Computed values

C14 Mn2Zr by WC -> average DOS within approximately ±0.4 eV of the Fermi level 1.237 states/eV per atom, spin polarisation near the Fermi level 15.31 %, largest local magnetic moment (spin contribution) 0.972 μ_B
Mo4MnPtNi2 (space group P4/mmm) by r2SCAN -> average DOS within approximately ±0.4 eV of the Fermi level 0.639 states/eV per atom
rhombohedral Cd4RbAs3 (space group R-3m, No. 166), C_As (4-fold site), 16.7% C by r2SCAN (remark: doubtful) -> average DOS within approximately ±0.4 eV of the Fermi level 0.204 states/eV per atom
Pt7PdGeSi7 (space group Pm) by PBEsol -> average DOS within approximately ±0.4 eV of the Fermi level 0.261 states/eV per atom
trigonal AlIr (space group P3m1, No. 156), C_i (q = 0), under -3% of biaxial strain in the (0001) plane, 32-atom cell by r2SCAN -> average DOS within approximately ±0.4 eV of the Fermi level 0.429 states/eV per atom
Rb4Au7Sn2 (space group R-3m) by PBE -> average DOS within approximately ±0.4 eV of the Fermi level 0.260 states/eV per atom
trigonal TaSeS (space group P3m1, No. 156) by PBE+D3(BJ) -> average DOS within approximately ±0.4 eV of the Fermi level 0.464 states/eV per atom
cubic Co7Hf4Ge6 (space group Im-3m, No. 229), Zr_Hf, 25% Zr by rSCAN -> average DOS within approximately ±0.4 eV of the Fermi level 0.433 states/eV per atom
trigonal Hf2SSe2Te (space group P3m1, No. 156), P_Te, 1 in 4 by r2SCAN+D3(BJ)-ATM (remark: doubtful) -> average DOS within approximately ±0.4 eV of the Fermi level 0.126 states/eV per atom
rhombohedral Sn2CuAuNi4 (space group R-3m, No. 166), Co_Ni (next to 3 Au, 1 Cu, 6 Ni and 4 Sn), 6.25% Co by LDA -> average DOS within approximately ±0.4 eV of the Fermi level 0.606 states/eV per atom
La2RuFeSi2 (space group P-4m2), neutral Fe-on-La antisite, 24-atom cell by PBE -> average DOS within approximately ±0.4 eV of the Fermi level 0.771 states/eV per atom, spin polarisation near the Fermi level -10.29 %, M_tot per cell 3.78 μ_B, largest local magnetic moment (spin contribution) 2.939 μ_B
rock-salt HfN by PBEsol -> average DOS within approximately ±0.4 eV of the Fermi level 0.302 states/eV per atom
NbMoS2Se2 (space group P3m1), Sb substituting for Se (next to 3 Mo), 1 in 8 by MS2 (remark: doubtful) -> average DOS within approximately ±0.4 eV of the Fermi level 0.504 states/eV per atom
AgAu2 (space group Immm), Ga substituting for Au, 25% Ga by PBE+D3(BJ) -> average DOS within approximately ±0.4 eV of the Fermi level 0.287 states/eV per atom
Heusler SnAg2Li (space group Fm-3m, No. 225) by PBE+D3(BJ) -> average DOS within approximately ±0.4 eV of the Fermi level 0.238 states/eV per atom
hexagonal Cr3Ge2 (space group P-6m2, No. 187) by LAK -> average DOS within approximately ±0.4 eV of the Fermi level 0.670 states/eV per atom
orthorhombic GaAlSc (space group Imma, No. 74) by PBEsol -> average DOS within approximately ±0.4 eV of the Fermi level 0.505 states/eV per atom, ω_max(Γ) of the simulation cell 438.7 1/cm, ΔE_mix vs. Fd-3m ScAl2 and Fd-3m ScGa2 -22.91 meV/atom
CrTa3Te8, two-dimensional (2D) nanosheet by LDA (remark: not the ground state) -> average DOS within approximately ±0.4 eV of the Fermi level 0.521 states/eV per atom, spin polarisation near the Fermi level 23.05 %, largest local magnetic moment (spin contribution) 2.375 μ_B
TiPtSe2Te2 (space group P3m1) by PBE -> average DOS within approximately ±0.4 eV of the Fermi level 0.412 states/eV per atom
hexagonal Pb3Hg2CdNi6 (space group P-6m2, No. 187) by PBEsol -> average DOS within approximately ±0.4 eV of the Fermi level 0.583 states/eV per atom
orthorhombic Al2Cu (space group Cmmm, No. 65) by PBE -> average DOS within approximately ±0.4 eV of the Fermi level 0.347 states/eV per atom
hexagonal WNbS4 (space group P-6m2, No. 187), Ta_Nb, 11.1% Ta by optB88-vdW -> average DOS within approximately ±0.4 eV of the Fermi level 0.353 states/eV per atom
rhombohedral AgAu (space group R-3m, No. 166), O_i (q = 0), 32-atom cell by PBE (remark: doubtful) -> average DOS within approximately ±0.4 eV of the Fermi level 0.276 states/eV per atom
Nb (space group Im-3m) by r2SCAN -> average DOS within approximately ±0.4 eV of the Fermi level 1.345 states/eV per atom
cubic Al2NiRu (space group Fm-3m, No. 225), Pt_Ni, 1 in 8 by MS2 -> average DOS within approximately ±0.4 eV of the Fermi level 0.339 states/eV per atom
SnGeSi (space group P3m1), neutral Si vacancy (next to 3 Ge and 1 Sn), 24-atom cell by LDA -> average DOS within approximately ±0.4 eV of the Fermi level 0.236 states/eV per atom
cubic Ti4C3N (space group Pm-3m, No. 221), O_N, 1 in 4 by r2SCAN -> average DOS within approximately ±0.4 eV of the Fermi level 0.241 states/eV per atom
cubic Mn (space group Fm-3m, No. 225) by WC -> average DOS within approximately ±0.4 eV of the Fermi level 1.411 states/eV per atom
trigonal In3PSb2 (space group P3m1, No. 156), S_Sb (site 1 of 2), 1 in 8 by PBE+SOC -> average DOS within approximately ±0.4 eV of the Fermi level 0.134 states/eV per atom
hexagonal PbTi2C (space group P63/mmc, No. 194), Mg_Ti, 1 in 16 by PBEsol -> average DOS within approximately ±0.4 eV of the Fermi level 0.472 states/eV per atom
rhombohedral NbHfCN (space group R3m, No. 160), Zr_Nb, 1 in 7 by PBE -> average DOS within approximately ±0.4 eV of the Fermi level 0.296 states/eV per atom
rhombohedral Sb (space group R-3m, No. 166), As_Sb, 1.85% As by LDA (remark: doubtful: the k-mesh, or the interpolation on it, may be too coarse) -> average DOS within approximately ±0.4 eV of the Fermi level 0.217 states/eV per atom